Computed values

We ran PBEsol on manganese metal (Mn) (#225) and found that its electronic DOS in a window of about ±0.4 eV centered on the Fermi energy is 1.440 states/eV per atom.
We ran optB88-vdW on Hf2VGe2 (P4/mbm) and found that its electronic DOS in a window of about ±0.4 eV centered on the Fermi energy is 0.640 states/eV per atom.
We ran r2SCAN on Mo substituting for Ir in NbIr3 (Pm-3m) (1 in 24) and found that its electronic DOS in a window of about ±0.4 eV centered on the Fermi energy is 0.439 states/eV per atom.
When La6Ir2PtNi (R3) is calculated with HSE06, the electronic DOS in a window of about ±0.4 eV centered on the Fermi energy is 0.613 states/eV per atom.
When a Sb substitutional on Sn in Ge1 Mo3 Nb3 Sn1 (#146) (1 in 4) is calculated with HSE12, the electronic DOS in a window of about ±0.4 eV centered on the Fermi energy is 0.300 states/eV per atom.
We ran TM on Ca2 Ge1 Ir2 Si1 (#99) and found that its electronic DOS in a window of about ±0.4 eV centered on the Fermi energy is 0.475 states/eV per atom.
When a neutral Al vacancy defect in Al2 Mo2 Ti1 (#127) (30-atom cell) is calculated with HSE06, the electronic DOS in a window of about ±0.4 eV centered on the Fermi energy is 0.290 states/eV per atom.
When WTi2VO8 (Cmmm) is calculated with PBEsol (remark: not the ground state), the electronic DOS in a window of about ±0.4 eV centered on the Fermi energy is 0.493 states/eV per atom, the spin polarisation of the electronic states near the Fermi level is 40.71 % and the maximum site-projected spin moment is 1.472 Bohr magnetons.
When neutral Ti on the W site in Mo1 Te8 Ti1 W2 (#187) (36-atom cell) is calculated with r2SCAN+rVV10, the electronic DOS in a window of about ±0.4 eV centered on the Fermi energy is 0.363 states/eV per atom.
When a neutral Rb interstitial in RbCuF3 (P4/mbm) (30-atom cell) is calculated with HSE12s, the electronic DOS in a window of about ±0.4 eV centered on the Fermi energy is 0.222 states/eV per atom.
When Mg1 Sn2 Y1 (#123) is calculated with MS-B86bl, the electronic DOS in a window of about ±0.4 eV centered on the Fermi energy is 0.489 states/eV per atom.
We ran PBEsol on a neutral N vacancy defect in As1 N2 U2 (#164) (30-atom cell) and found that its electronic DOS in a window of about ±0.4 eV centered on the Fermi energy is 1.833 states/eV per atom, its spin polarisation of the electronic states near the Fermi level is 57.94 %, its total magnetic moment per cell is 18.23 Bohr magnetons and its maximum site-projected spin moment is 1.251 Bohr magnetons.
When a neutral W interstitial in Nb1 Se5 Te3 W3 (#156) (36-atom cell) is calculated with HSE06, the electronic DOS in a window of about ±0.4 eV centered on the Fermi energy is 0.121 states/eV per atom.
When Cl substituting for O (5-fold site) in orthorhombic CaVO3 (Pnma) (8.33% Cl) is calculated with vdW-DF, the electronic DOS in a window of about ±0.4 eV centered on the Fermi energy is 0.347 states/eV per atom, the spin polarisation of the electronic states near the Fermi level is 80.39 %, the total magnetic moment per cell is 4.995 Bohr magnetons and the maximum site-projected spin moment is 1.278 Bohr magnetons.
We ran MS0 on Ag3 Ti1 Zn12 (#123) and found that its electronic DOS in a window of about ±0.4 eV centered on the Fermi energy is 0.314 states/eV per atom.
We ran HSEsol on a S substitutional on C (6-fold site) in C1 N2 Nb2 V1 (#156) (1 in 8) and found that its electronic DOS in a window of about ±0.4 eV centered on the Fermi energy is 0.284 states/eV per atom.
We ran LDA on B2 Rh5 Sc2 Ti1 (#127) and found that its electronic DOS in a window of about ±0.4 eV centered on the Fermi energy is 0.316 states/eV per atom.
We ran HSE06 on Bi1 Ge1 Pt2 (#57) and found that its electronic DOS in a window of about ±0.4 eV centered on the Fermi energy is 0.369 states/eV per atom.
We ran r2SCAN+SOC on S1 Se7 Ta1 W3 (#8) and found that its electronic DOS in a window of about ±0.4 eV centered on the Fermi energy is 0.241 states/eV per atom.
When Cr1 Mn8 Ti6 V1 (#139) is calculated with r2SCAN (remark: doubtful: the average over energy may be far from the value at the Fermi level itself, and can even change the other way), the electronic DOS in a window of about ±0.4 eV centered on the Fermi energy is 0.910 states/eV per atom.
When As substituting for Bi in Mg2InBi (P4/mmm) (1 in 8) is calculated with r2SCAN, the electronic DOS in a window of about ±0.4 eV centered on the Fermi energy is 0.348 states/eV per atom.
We ran r2SCAN+rVV10 on Ni1 Pt2 Y3 (#11) and found that its electronic DOS in a window of about ±0.4 eV centered on the Fermi energy is 0.614 states/eV per atom.
We ran HSE06 on NbPt5Pd2 (I4/mmm) and found that its electronic DOS in a window of about ±0.4 eV centered on the Fermi energy is 0.617 states/eV per atom.
We ran MS-B86bl on a Si substitutional on C (next to 3 Ti and 3 V) in C2 N2 Ti5 V3 (#8) (1 in 4) and found that its electronic DOS in a window of about ±0.4 eV centered on the Fermi energy is 0.623 states/eV per atom.